Computed values

A surface O atom (bonded to Ru, and to Ti of the adsorbate; 0.9 Å above the adsorbate-free surface's top heavy atom) beside reacted TiI4 (split into ITi (on O and Ru) and 3 × I (on Ru)) on Ru(0001)-(2×2) with 0.25 ML of O in hcp sites (adsorbed at a surface density of 0.99 × 10¹⁴ per cm²) was studied in PBEsol ΔSCF on r2SCAN+rVV10 geometries (remark: its lab check passed, but had no case like this; other products may be lower), where its core-level O 1s binding energy (from the Fermi level, calibrated to one measured line) equals 529.56 eV.

An O atom (bonded to 1 In and 3 Zn; 3.60 Å from the defect) at an O vacancy (charge +2; the missing O was bonded to 2 In and 2 Zn; nearest metals In at 1.8 Å, Zn at 2.2 Å, Zn at 2.5 Å, In at 2.9 Å and Zn at 3.2 Å) in amorphous In-Zn oxide (In:Zn = 1:5) was studied in HSE06 on r2SCAN geometries (remark: such values missed their lab check; a learned potential made the glass), where its quadrupole coupling C_Q of ¹⁷O equals 2.12 MHz.

The reaction [CH3O3S]* + HfCl4 → Cl* + [CH3O3S]HfCl3* at a full inhibitor layer of methanesulfonic acid (bound by MeSO3H + OH* → CH3SO3* + H2O; 4.2 per nm²), less one molecule per cell, on amorphous HfO2 with 6.7 OH per nm² (1.19 nm² cell, gas at 10 Pa) was studied in transition-state theory on r2SCAN+rVV10 (remark: not checked against measurements; one patch of a glass that a learned potential made; other bonds change too; the product can fall back, so it assumes a further step that takes 1 s; the reference layer relaxed to a lower form; with estimated vibrations), where its log10 of the net rate per site in s⁻¹, ignoring competing reactions (150 °C) equals -5.7, its log10 of the net rate per site in s⁻¹, ignoring competing reactions (250 °C) equals -6.3 and its log10 of the net rate per site in s⁻¹, ignoring competing reactions (350 °C) equals -7.4.

Within rev-vdW-DF2//r2SCAN+rVV10, the etch step (*NH)(*O)2SiF + HCl(g) → (*O)2SiClF···*NH2 (HCl adding across the Si-N back bond; NH in place of one of the site's O neighbours) on α-cristobalite SiO<sub>2</sub>(101) with 4.9 ≡Si-OH per nm² (one OH per surface Si bearing it) (cell area 1.63 nm²) (remark: r2SCAN+rVV10 missed its lab check on barriers) is found to have an activation barrier (from the adsorbed state) of 0.70 eV, a transition-state energy (relative to the separated reactants) of 0.38 eV and a reverse barrier of 0.09 eV.

A freestanding [010]-oriented nanowire, 0.8 nm in diameter, of NiSi (Pnma, #62) (longitudinal transport at 300 K, one 14-atom Ni<sub>7</sub>Si<sub>7</sub> unit per period) was studied in r2SCAN (remark: not checked against measurements; partly reconstructed from the ideal cut; magnetic here, unlike the bulk, perhaps spuriously; functionals differ widely on its moments; its moments gain little, and may vanish with more k-points), where its ballistic conductance equals 3.74 G₀, its ballistic conductance per cross-sectional area equals 0.580 ×10¹⁵ S/m², its ratio to the bulk's ballistic conductance per area equals 1.02, its ratio to the bulk's conductivity (at the same constant relaxation time) equals 0.683 and its share of the ballistic conductance in the majority spin channel equals 56 %.

The reaction [C4H9S]* + AlEt3 → Et* + [C4H9S]AlEt2 (AlEt3 = triethylaluminium) at a full inhibitor layer of butanethiol (bound by BuSH → C4H9S* + ½ H2; 5.9 per nm²), less one molecule per cell, on clean (110) facet of Mo (in-plane cell area 1.54 nm², pressure of the gas 10 Pa) was studied in transition-state theory on rev-vdW-DF2//r2SCAN+rVV10 (remark: not checked against measurements; a higher saddle may lie on the way; from a constrained structure, not a true saddle; the separated products may be too high; the top may be a constrained point on the way into the layer; with estimated vibrations), where its log10 of the net rate per site in s⁻¹, ignoring competing reactions (150 °C) equals -22.4, its log10 of the net rate per site in s⁻¹, ignoring competing reactions (250 °C) equals -18.6 and its log10 of the net rate per site in s⁻¹, ignoring competing reactions (350 °C) equals -16.1.

An O atom (bonded to 2 Si at 1.65 to 1.66 Å with an angle of 156°; 1.9 Å from the defect's centre; at the interface) at a Si vacancy (charge 0; 0.6 Å into the Si from the interface) in a stack of model structure 3 for the SiO<sub>2</sub>-on-Si(001) system was studied in r2SCAN ΔSCF on HSE06 geometries (remark: atoms' shifts narrowly missed their lab check; one small model of the interface; includes a wider rearrangement of the stack; atoms move off their sites), where its core-level O 1s binding-energy shift (relative to the same atom without the defect) equals 0.12 eV.

Within r2SCAN ΔSCF on r2SCAN+rVV10 geometries, a surface O atom (bonded to 2 Al; accepting an H bond from N; 2.4 Å below the adsorbate-free surface's top heavy atom) beside reacted Mo(NMe2)4 (turned into C8H25MoN4 (with H from the slab, on O)) on non-crystalline Al<sub>2</sub>O<sub>3</sub> carrying 7.2 OH per nm² of surface (adsorbed at a surface density of 0.90 × 10¹⁴ per cm²) (remark: its lab check passed, but had no case like this; one small patch, and a learned potential made the glass; the surface is metastable, as it has a lower form; other products may be lower) is found to have a core-level O 1s binding energy (from the vacuum level of the adsorbate-free surface, calibrated to one measured line) of 535.33 eV, a core-level O 1s binding-energy shift (relative to the substrate's own line) of -0.70 eV, an initial-state part of the O 1s shift (relative to the substrate's own line) of -0.43 eV and a final-state (screening) part of the O 1s shift (relative to the substrate's own line) of -0.27 eV.

the reaction Al(C2H5)(Cp)* → Al(Cp)* + C2H5* on Al/Ir-terminated IrAl(110) was studied in harmonic transition-state theory on r2SCAN+rVV10//rev-vdW-DF2 (remark: the same calculation in rev-vdW-DF2 missed its lab check on barriers; no saddle, as the path falls straight to the products), where its log10 of the forward rate constant in s⁻¹ (200 °C) equals -2.4, its log10 of the forward rate constant in s⁻¹ (300 °C) equals 0.4, its log10 of the forward rate constant in s⁻¹ (400 °C) equals 2.5 and its log10 of the backward rate constant in s⁻¹ (300 °C, per site at unit coverages) equals 3.7.

the gas-phase dissociation AsH(iPr) → AsH + iPr was studied in ωB97M-V//ωB97X-D3(BJ) (remark: not checked against measurements), where its bond dissociation energy at 0 K equals 2.29 eV.

Within PBEsol, As in an interstitial position in α-quartz GeO<sub>2</sub> (most stable configuration on the diffusion path) (remark: a rival form or path lies close; not checked against measurements) is found to have a lowest principal value of the elastic dipole (positive if it expands the crystal) (charge +3, Fermi level at the valence band top) of -0.3 eV, a middle principal value of the elastic dipole (positive if it expands the crystal) (charge +3, Fermi level at the valence band top) of 0.6 eV and a highest principal value of the elastic dipole (positive if it expands the crystal) (charge +3, Fermi level at the valence band top) of 8.2 eV.

Within r2SCAN+rVV10//rev-vdW-DF2, Rh(PF<sub>3</sub>)<sub>2</sub> adsorbed on the Rh (111) facet (remark: the same calculation in rev-vdW-DF2 missed its lab check; the slab's lower magnetic state isn't used) is found to have a formation energy (against Rh(s), HF(g), PH3(g) and H2(g)) of -5.46 eV.

An O atom (of a hydroxyl; neighbours Zn at 1.93 Å (which has 4 O), Zn at 1.98 Å (4 O); H at 0.980 Å; 0.98 Å from the defect) at interstitial H (charge -1; as a hydroxyl; nearest metals Zn at 2.4 Å, Zn at 2.5 Å, Zn at 2.6 Å, Ga at 2.6 Å and Zn at 3.0 Å) in amorphous In-Ga-Zn oxide (In:Ga:Zn = 1:3:6) was studied in r2SCAN ΔSCF (remark: a learned potential made the glass; metals trap two of the electrons, and in HSE06 such forms are almost never as stable as charge +1; includes a lasting rearrangement of the glass; without the cell's charged background, about 0.2 eV higher per unit of positive charge), where its core-level O 1s binding-energy shift (relative to its element's mean in the defect-free film) equals 0.88 eV.

Within PBE0-D3(BJ), gaseous GeF4(py) (py: pyridine) is found to have a Ge-F distance (centre to ligand) of 1.722 Å, a Ge-N distance (centre to ligand) of 2.116 Å, an intrinsic atomic orbital charge on the central Ge of 1.91 e and a Bader charge on the central Ge of 2.70 e.

The reaction PH3(g) → PH2* + H* (dissociative adsorption; PH2 goes to the Si atom and H to the Ge atom) at the two atoms of one dimer (bare Ge and bare Si) on clean Ge(001)-2×1 (2.56 nm² cell) was studied in transition-state theory on rev-vdW-DF2//r2SCAN+rVV10 (remark: r2SCAN+rVV10 missed its lab check on barriers), where its log10 of the rate of crossing the barrier in s⁻¹ (from the gas at 1 Torr, per free site, 300 °C) equals 3.6, its log10 of the rate of crossing the barrier in s⁻¹ (from the gas at 1 Torr, per free site, 400 °C) equals 3.4, its log10 of the rate of crossing the barrier in s⁻¹ (from the gas at 1 Torr, per free site, 500 °C) equals 3.3, its log10 of the rate constant of crossing the barrier in s⁻¹ (from the adsorbed state, 300 °C) equals 6.1, its log10 of the rate constant of crossing the barrier in s⁻¹ (from the adsorbed state, 400 °C) equals 7.0 and its log10 of the rate constant of crossing the barrier in s⁻¹ (from the adsorbed state, 500 °C) equals 7.7.

Within transition-state theory on RPBE with PBEsol's prefactor, a single Cu adatom at an A-type step on Cu(111) with Ti in every other edge site (remark: the same calculation in r2SCAN+rVV10 missed its lab check on barriers; the added element's arrangement is assumed; the prefactor is assumed, and may be tenfold off) is found to have a rate per path of descending the step by exchange (25 °C) of 2.4e+10 s⁻¹ and a rate per path of descending the step by exchange (100 °C) of 5.8e+10 s⁻¹.